Computed values

Within DFT-r2SCAN, a free-standing (100) nanofilm (thickness 0.5 nm) of Ta (tantalum) (Im-3m) (3-layer slab at 300 K, current in the [001] direction) (remark: not checked against measurements) is found to have a ballistic-limit G/W of 7.06 G₀/nm, a specific ballistic conductance G_b/A of 1.10 ×10¹⁵ S/m², a conductance per unit cross section relative to bulk in the ballistic limit of 0.626 and a ratio of electrical conductivity to that of the bulk for a common constant relaxation time of 0.590.
Ru on Zr's site in monoclinic ZrO2 (P21/c) (in its lowest form at each charge) was studied in DFT-HSE06 (remark: the supercell may bias an open shell's anisotropy; not checked against measurements), where its formation energy change ΔE_form at the VBM for defect charge +1 and a -1.5% hydrostatic change in cell volume equals -52 meV, its formation energy change ΔE_form at the VBM for defect charge +1 and a +1.5% hydrostatic change in cell volume equals 36 meV, its E_form(ε_biax = -2%) − E_form(ε_biax = 0), (001) plane, q = +1, E_F = E_V equals -407 meV, its E_form(ε_biax = +2%) − E_form(ε_biax = 0), (001) plane, q = +1, E_F = E_V equals 267 meV, its ΔE_f (q = +1, E_F = E_VBM) at -1% strain under uniaxial stress along [100] equals -48 meV and its ΔE_f (q = +1, E_F = E_VBM) at +1% strain under uniaxial stress along [100] equals 47 meV.
the gas-phase reaction BCl2(NHEt) → BCl2(NH2) + C2H4 was studied in ωB97M-V//PBE0-D3(BJ) (remark: not checked against measurements), where its reaction enthalpy at 298 K equals 74.6 kJ/mol, its G(products) − G(reactants) at 298 K and 1 bar equals 31 kJ/mol, its G(products) − G(reactants) at 500 K and 1 bar equals -1 kJ/mol and its G(products) − G(reactants) at 700 K and 1 bar equals -32 kJ/mol.
Substitutional Bi on the La site in A-type lanthana was studied in DFT-r2SCAN, where its Bader charge on Bi for defect charge state q = 0 equals 1.84 e, its Bader charge on Bi for defect charge state q = -2 equals 0.69 e, its Bader charge on Bi for defect charge state q = -3 equals 0.17 e and its Bader charge on Bi for defect charge state q = -4 equals -0.34 e.
(N2)_i in amorphous In–Ga–Zn–O (In:Ga:Zn = 5:1:6) (charge 0, as an N2 molecule, with N bonded to Zn at 2.43 Å, and N bonded to no metal) was studied in DFT-r2SCAN (remark: a learned potential made the glass), where its N–N bond length equals 1.096 Å, its highest defect-mode frequency in the harmonic, fixed-host approximation equals 2364 cm-1 and its Bader charge averaged over those N atoms equals -0.04 e.
Within r2SCAN+rVV10 with HSE06 band edges, substitutional Te on the Sb site in cubic aluminum antimonide (remark: a charge may not be stable; spin-orbit coupling matters here, and is left out; this method missed its lab check) is found to have an E(1+/1-) - E_VBM of 1.71 eV and an E_CBM - E(1+/1-) of 0.04 eV.
HCl adsorption on Si(100)-2×1 with a single Br on each atom of every dimer (molecular adsorbate, areal density 0.85 nm⁻²) was studied in CCSD(T)-corrected RPA+rSE//r2SCAN+rVV10 (remark: not checked against measurements), where its adsorbate binding energy E_b (more negative = stronger binding) equals -0.19 eV.
the gas-phase reaction TiH(OiPr)3 → Ti(OiPr)2 + iPrOH was studied in PBE0-D3(BJ), where its absolute wavenumber of the transition state's imaginary normal mode equals 1134 cm-1, its length of the Ti-H bond being cleaved at the first-order saddle point equals 1.875 Å, its length of the Ti-O bond being cleaved at the first-order saddle point equals 1.942 Å and its O···H separation in the TS structure for the nascent bond equals 1.175 Å.
Si0.5Ge0.5(100)-(2×1) with H-capped dimers (one H per dimer atom) and adsorbed N2O (coverage 0.82 per nm², reacted: split into N2 (unbound) and O (on Si), 1 N-O bond opened) was studied in rev-vdW-DF2//r2SCAN+rVV10 (remark: not checked against measurements; one random arrangement of the alloy; other products may be lower), where its reactive adsorption energy relative to the gas-phase molecule (negative = exothermic) equals -3.81 eV.
gaseous PBr3 (name: phosphorus tribromide) was studied in ωB97M-V//ωB97X-D3(BJ), where its vertical ionization potential equals 9.86 eV.
The etch step (*Ge)3GeCl + H2O(g) + H2O(g) → (*Ge)3Ge(OH) + HCl(g) + H2O(g) (H2O replacing Cl, with a second H2O as the proton's relay) on slab of Ge(111) whose top-layer atoms are each capped with one Cl (in-plane cell area of 1.25 nm²) was studied in transition-state theory on r2SCAN+rVV10 (remark: this method missed its lab check on barriers; a lower path may exist; the products lie above the transition state), where its log10 k (k in s⁻¹, reaction from the adsorbed state, 25 °C) equals -2.4, its log10 k (k in s⁻¹, reaction from the adsorbed state, 250 °C) equals 2.4 and its log10 k (k in s⁻¹, reaction from the adsorbed state, 600 °C) equals 4.9.
Within r2SCAN+rVV10, SiF4/r-SnO2(110) (clean) (molecular adsorbate, areal density 0.78 nm⁻²) (remark: at best metastable, as a reacted form is lower in r2SCAN+rVV10) is found to have a shortest F_ads–Sn_surf bond distance of 2.15 Å, a shortest Si_ads–O_surf bond distance of 1.83 Å and a maximum adsorption-induced Si–F bond length change of 0.192 Å.
Within DFT-HSE06, O-vacancy defect in low-density a-InGaZnO4 (5.24 g cm⁻³) (O site with 2 Ga + 1 Zn neighbours, averaged over 6 sites) (remark: a learned potential made the glass; not checked against measurements; the RPA puts such levels lower in energy) is found to have an E_CBM - E(2+/0) of 0.12 eV and a +2/0 transition level below the conduction band, with both charges kept at one site of 0.14 eV.
Within CCSD(T)//ωB97X-D3(BJ), the gas-phase dissociative electron attachment e⁻ + iBu → Me2C=CH2 + H⁻ (parent molecule: isobutyl radical) (remark: not checked against measurements) is found to have a thermochemical onset at 0 K of 0.54 eV.
a parallel bilayer of WSe2 sliding from AbA BcB to AbA CaC stacking (at +4% biaxial strain, sites lettered from the bottom, anions in capitals) was studied in rev-vdW-DF2 (remark: not checked against measurements; sensitive to the choice of valence shells), where its E_DW (shear wall, FK model) equals 0.886 eV/nm, its tensile domain wall energy (Frenkel-Kontorova model) equals 1.394 eV/nm and its Frenkel–Kontorova soliton width for a tensile wall equals 5.46 nm.
Al-substituted ZnO (P63mc, Zn-site dopant fraction 6.25%, dopant concentration 2.6×10²¹ cm⁻³) (periodically repeated neutral dopants, lattice constants fixed at the undoped r2SCAN values, no SOC) was studied in DFT-r2SCAN (remark: not checked against measurements), where its E_v(doped) − E_v(undoped) for the lowest sublevel of the split edge equals -0.607 eV, its spectral weight of the lowest VBM-derived level equals 9 %, its E_v(doped) − E_v(undoped) for the second-lowest sublevel of the split edge equals -0.042 eV and its Bloch spectral weight of the second level of the split VBM in order of increasing energy equals 75 %.